HSE gives As_Se in ZnSe (net spin 1 μB at charge 0 and 0 μB at charge -1) (remark: the carrier changes its orbital on the way; from an extrapolated curve; such barriers missed their lab check, and real ones can be far lower) a classical capture barrier from the configuration-coordinate curves (hole capture at charge -1) of 0.08 eV.
DD-r²SCAN predicts that the (Ga_Si–Ga_Si) defect complex in Si (net spin 1 μB at charge -1 and 0 μB at charge -2) (remark: the pair isn't bound at some charges; from an extrapolated curve; such barriers missed their lab check, and real ones can be far lower) has a classical capture barrier from the configuration-coordinate curves (hole capture at charge -2) of 1.10 eV.